Computed values

monoclinic HfO2 (P21/c), Nb on Hf's site next to Si on Hf's site, net spin 0 μB at charge +1 and 1 μB at charge 0; HISS (remark: such values missed their lab check); emission width at 0 K (electron capture at charge +1): 0.60 eV
bare Ta(110), surface Ta atom (bonded to 2 H and 10 Ta, and to C and Si of the adsorbate; 0.2 Å above the adsorbate-free surface's top heavy atom) beside reacted SiHMe3 (split into C3H9Si (on Ta) and H (on Ta)), coverage 0.81 per nm²; RPBE ΔSCF on r²SCAN+rVV10 geometries (remark: its lab check passed, but had no case like this; other products may be lower); core-level Ta 4f7/2 binding energy (from the Fermi level, calibrated to one measured line): 22.25 eV; core-level Ta 4f7/2 binding-energy shift (relative to the substrate's own line): 0.68 eV
pristine Al-Sn bond near the interface of non-crystalline Al2O3 on SnO(001), 0.7 Å into the SnO from interface 1, total charge 0, reaction: Al-Sn + HF → Al-F + H-Sn; HSE06+D3(BJ) (remark: one path at one site in one model; may include a change elsewhere in the stack; more than one step, with one saddle converged; not checked against measurements); energy of the transition state relative to the neutral site alone and HF in the gas: 1.19 eV
gaseous TaO(OH)3, name: trihydroxooxotantalum; G0W0@ωB97X-D3(BJ)//ωB97X-D3(BJ) (remark: not checked against measurements); binding energy of occupied level 7 (counted from the highest, with levels of like energy grouped): 31.1 eV
surface reaction SiH3CH3* → CH3* + SiH3* over Si-terminated tetragonal MoSi2(112) pre-covered by 12.1 O atoms per square nanometre, simulation cell of 1.24 nm² in the surface plane; harmonic transition-state theory on optB88-vdW//rev-vdW-DF2 (remark: the same calculation in rev-vdW-DF2 missed its lab check on clean surfaces' barriers; the surface itself rearranges; the layer has a lower arrangement that the search missed; may include a further rebuilding of the surface; only an estimate, as no saddle converged); log10 of the forward rate constant in s⁻¹ (200 °C): -4.6; log10 of the forward rate constant in s⁻¹ (300 °C): -2.0; log10 of the forward rate constant in s⁻¹ (400 °C): -0.1
Cu3Al (Pmmn), free-standing 0.64 nm diameter [001] nanowire, with the a axis shorter than b, 12 atoms per repeat, as Al3Cu9; DFT-r2SCAN (remark: not checked against measurements; partly reconstructed from the ideal cut); excess energy over the bulk crystal (0 K): 0.931 eV/atom; excess energy per nominal surface area (0 K): 1.99 J/m²
α-cristobalite SiO2(101) with 4.9 single silanols per nm², band of the torsion of OH bonded to Si (one mode per cell) at the reacting site before the step Si-O-H* + HfCl4 → Si-O-HfCl3* + HCl (earlier: SiCl4 binds at O-H and loses Cl as HCl, then H2O replaces the grafted group's Cl with OH, releasing HCl (three times)), 1.6 nm² cell; r²SCAN+rVV10 (remark: such values missed their lab check in r2SCAN+rVV10; less sure, as it couples to atoms that were held); harmonic wavenumber: 505 cm-1
IM3 in the aqueous-phase reaction of HF2⁻ with the Ge-O bond of Ge(OH)F2-OGe(OH)3 (GeO2 cluster model), 3 further explicit waters, etchant at 1 mol/L, associative path; at this point: adduct; B3LYP-D4/C-PCM; Ge-O distance (bond to the leaving group): 1.799 Å
single Au adatom at a type-A step edge (square microfacet) of Pd(111); transition-state theory on r²SCAN+rVV10 with PBEsol's prefactor (remark: this method missed its lab check on barriers; the slab's magnetism may be an artefact); rate per path of hopping on the terrace (25 °C): 8.4e+09 s⁻¹; rate per path of hopping on the terrace (100 °C): 2.3e+10 s⁻¹
ZnO, barium substitutional on zinc, neutral charge state, defect density 1×10²⁰ cm⁻³; HSE06 (partly with r²SCAN force constants) + T-matrix and Boltzmann transport (remark: the same calculation in r2SCAN missed its lab check; the longest shear waves are probably too slow); mean phonon-defect scattering rate from the mass change alone (0.5 THz): 0.014 ns⁻¹; mean phonon-defect scattering rate from the mass change alone (1 THz): 0.24 ns⁻¹
InP (F-43m), Cd substituting for In at the P core of a 90° Shockley partial, Burgers vector 1/6⟨112⟩, line along ⟨110⟩, glide plane (111), core structure: glide set, with the double-period reconstruction, one defect per 16.7 Å of line; DFT-r2SCAN (remark: this method missed its lab check in Si; includes the potential of a charged line, which depends on the cell); binding energy to the dislocation (positive if they attract, Fermi level 0.49 eV above the valence band): 0.59 eV; binding energy to the dislocation (positive if they attract, Fermi level 1.03 eV above the valence band): 0.59 eV
amorphous indium gallium zinc oxide with an atomic ratio of In:Ga:Zn = 2:3:1, Ga atom (bonded to 4 O at 1.84 to 1.91 Å), non-defective cell, melt-quench realization 4; DFT-r2SCAN (remark: such values missed their lab check; a learned potential made the glass); quadrupole coupling C_Q of ⁷¹Ga: 12.2 MHz; field-gradient asymmetry η: 0.88
hexagonal La2O3 (P-3m1), F on O's site next to a vacancy of O, charge -2, spin 3/2, on the O site with 6 La at a mean 2.73 Å and the O site with 4 La at a mean 2.39 Å, about Cs symmetry, nucleus: O with 4 La at 2.30 to 2.43 Å, 2.43 Å from the atom with the most spin, mean of 2 alike; DFT-HSE06 (remark: the ground state is unsure); net p spin on the atom (in its PAW sphere): 0.023 electrons
AlN, arsenic interstitial, neutral charge state with 1 unpaired electron; DFT-HSE06; distance from As to N (the nearest N): 1.80 Å; stretching force constant between As and N (the nearest N): 24.4 eV/Å²; distance from As to Al (the nearest Al): 2.23 Å; stretching force constant between As and Al (the nearest Al): 15.8 eV/Å²; distance from As to Al (the 2nd nearest Al): 2.26 Å; stretching force constant between As and Al (the 2nd nearest Al): 13.0 eV/Å²
reaction SiH2I2* → SiHI2* + H* on Si-terminated Mo3Si(110) precovered with 3.7 PF3 per nm², simulation cell of 1.35 nm² in the surface plane; optB88-vdW//rev-vdW-DF2 (remark: not checked against measurements; the layer rearranges into a higher form than its reference, and a lower one may exist; an adsorbed state may be short-lived); reaction energy (each species adsorbed separately): -0.41 eV
Si(111):H (one H per top Si atom) after exchange of 7.8 H per nm² for F, one impact of a neutral 50 eV Ar atom, normal-incidence trajectory, lateral offset 1.72 Å from F (1.6 Å above top) and 1.72 Å from Si (at top), T = 0 K; r²SCAN molecular dynamics (remark: the slab is thin for this impact; one trajectory, not a mean); kinetic energy of the atoms that stay (at the run's end, after 539 fs): 6.49 eV; gain in potential energy (at the run's end, after 539 fs): 22.65 eV; energy carried off by the damping that stands for the surrounding solid (at the run's end, after 539 fs): 20.47 eV
CH3CHOH(ads) → CH3CHO(ads) + H(ads) on the Pt(111) surface; optB88-vdW//rev-vdW-DF2 (remark: the same calculation in rev-vdW-DF2 missed its lab check); activation barrier from the adsorbed reactant: 0.68 eV
ligand-exchange equilibrium [Pt(OH)4(H2O)2] + C5H8O2 ⇌ [Pt(C5H7O2)(OH)3(H2O)2] + H2O in water, ligand, in any protonation state: acetylacetonate; LC-ωPBE-D3(BJ)/SMD//B3LYP-D4 with no outer waters (remark: not checked against measurements, and ωB97M-V/SMD's mean absolute error on binding constants is 9.3 log units); log10 of the equilibrium constant at 25 °C: 8.0
monoclinic ZrO2 (P21/c), Mg on Zr's site next to Ta on Zr's site, charge 0, spin 1/2, about C1 symmetry, nucleus: Mg with 6 O at 2.08 to 2.24 Å, part of the defect, 2.18 Å from the atom with the most spin; PBEsol on HSE06 geometries (remark: this charge is never the stable one); net spin on the atom (in its Voronoi cell): -0.003 electrons
(0001)-oriented wurtzite-type ZnO between Hf(0001) electrodes at zero bias, 8 cation planes thick, hcp Hf strained to fit the film, single domain; RPBE on r²SCAN+rVV10 geometries (remark: the same calculation in r2SCAN+rVV10 missed its lab check; an interface reacted; sensitive to the k-mesh; a band edge is near the Fermi level in r2SCAN+rVV10, so carriers may spill into the film; includes any change in the interface's bonding); change in the electron barrier on polarization switching (pointing away from the electrode minus toward it): -0.20 eV
beta-Si3N4, iridium substitutional on silicon, charge 0, spin 1/2, about Cs symmetry, nucleus: N with 2 Si at 1.71 Å and 1 Ir at 1.86 Å, 1.86 Å from the atom with the most spin; DD-PBE0 on HSE06 geometries; isotropic ¹⁴N hyperfine coupling a: 12.4 MHz; axial ¹⁴N hyperfine coupling b (A∥ = a + 2b): 5.18 MHz; quadrupole coupling eQVzz/h of ¹⁴N: 0.63 MHz; net spin on the atom (in its Voronoi cell): 0.079 electrons
a-InGaZnO4 (cooled at 3 K/ps) with interstitial O, charge 0, as a peroxide ion, with O bonded to Ga at 2.01 Å, In at 2.19 Å, In at 2.30 Å, and O bonded to Zn at 1.96 Å, In at 2.42 Å; DFT-r2SCAN (remark: a learned potential made the glass); O-O bond length: 1.465 Å; highest harmonic wavenumber of the defect's atoms, with the host held: 870 cm-1; mean Bader charge of that O: -0.72 e
an O vacancy near the interface of HfO2 on GaN(0001), 4.7 Å into the amorphous HfO2 from interface 2, the N face, (000-1), of GaN against HfO2, at a site bonded to 3 Hf; TASK (remark: one site in one model; a metastable level in HSE06; the same calculation in HSE06 missed its lab check); transition level above valence band of GaN (+1/0): 2.96 eV
elementary step N2H4* → NH2NH* + H* over Ru(10-15) in the presence of 1.8 adsorbed PhEt molecules per nm², 1.69 nm² cell, PhEt: ethylbenzene; harmonic transition-state theory on rev-vdW-DF2 (remark: this method missed its lab check on clean surfaces' barriers); log10 of the forward rate constant in s⁻¹ (200 °C): 9.0; log10 of the forward rate constant in s⁻¹ (300 °C): 9.7; log10 of the forward rate constant in s⁻¹ (400 °C): 10.3; log10 of the backward rate constant in s⁻¹ (300 °C, per site at unit coverages): 1.8
freestanding (-111)-oriented monoclinic Hf0.5Zr0.5O2 (P21/c) thin film with a thickness of 6 cation layers, Hf/Zr planar ordering, 2×1 surface supercell, bare, 2 Y_Hf and 1 V_O per 88 Å² cell, dopants in the central layers; r²SCAN+rVV10 (remark: not checked against measurements); mean change on doping in the bond vectors of cation layer 1 (counted from the surface, mean of both faces): 0.03 Å; mean change on doping in the bond vectors of cation layer 2 (counted from the surface, mean of both faces): 0.05 Å; mean change on doping in the bond vectors of cation layer 3 (counted from the surface, mean of both faces): 0.15 Å
bare Ir(111) surface, ordered monolayer of the phosphonic acid C6H2F5O3P (R-PO(OH)2 → RPO3H* + ½ H2, R = pentafluorophenyl), 3.14 molecules/nm², 2 per cell; r²SCAN+rVV10 on rev-vdW-DF2 geometries (remark: this kind of calculation missed its lab check; such changes were mostly too negative); change in work function on coating: -0.93 eV
EtOH adsorbed on bare amorphous Al2O3, coverage 0.90 per nm², reacted: split into C2H5O (on Al) and H (on O), 1 O-H bond opened; HSE06-D3//r²SCAN+rVV10 (remark: not checked against measurements; one small patch, and a learned potential made the glass; other products may be lower); reactive adsorption energy from the gas (negative if exothermic): -2.23 eV
bare β-Ga2O3(010), reaction GaCl3(N2H4)* + N2H4(g) → GaCl3(N2H4)2* at a top Ga atom (originally bonded to 3 O), 1.37 nm² cell; rev-vdW-DF2//r²SCAN+rVV10 (remark: not checked against measurements; a state may be metastable; the surface is metastable, as it has a lower form); reaction energy of the ligand's uptake: -1.15 eV
product complex of the gas-phase reaction Mo(N(CH3)2)4 + cyclo[NHSiH2NHSiH2] → Mo(cyclo[NSiH2NHSiH2])(N(CH3)2)3 + HN(CH3)2, singlet; second reactant: a molecular model of a silazane ring of two Si; surface modeled: silicon nitride; ωB97M-V//ωB97X-D3(BJ) (remark: not checked against measurements; a structure keeps a stray imaginary mode); enthalpy at 298 K relative to the separated reactants: -41.1 kJ/mol
ordered Hf0.5Zr0.5O2 (Pc), pair made of a carbon substitutional on oxygen and a gallium substitutional on hafnium, polar orthorhombic phase, Hf and Zr in alternate (001) planes, charge 0, spin 1/2, on the O site with 2 Hf and 1 Zr at a mean 2.11 Å, about C1 symmetry, nucleus: Zr with 7 O at 2.03 to 2.83 Å and 1 C at 2.31 Å, 2.31 Å from the atom with the most spin; PBEsol on HSE06 geometries (remark: this charge is never the stable one); quadrupole coupling eQVzz/h of ⁹¹Zr: 23.1 MHz; net spin on the atom (in its Voronoi cell): 0.005 electrons
SiH2Cl2* → SiHCl2* + H* step on a CoSi(100) slab with Co/Si termination and 1.3 iPr-amd per nm² already adsorbed, 1.56 nm² cell, iPr-amd: N,N'-diisopropylacetamidinate; optB88-vdW//rev-vdW-DF2 (remark: not checked against measurements; it may split as it lands); reaction energy (each species adsorbed separately): -0.07 eV
Si2H6* → SiH3SiH2* + H* on Si-terminated tetragonal WSi2(112) with 14.5 preadsorbed Si atoms/nm², simulation cell of 1.24 nm² in the surface plane; harmonic transition-state theory on rev-vdW-DF2 (remark: this method missed its lab check on clean surfaces' barriers; the surface itself rearranges; the layer rearranges into a lower form than its reference; an adsorbed state may be short-lived; the search may have missed a lower arrangement of the layer); log10 of the forward rate constant in s⁻¹ (200 °C): 8.2; log10 of the forward rate constant in s⁻¹ (300 °C): 8.8; log10 of the forward rate constant in s⁻¹ (400 °C): 9.2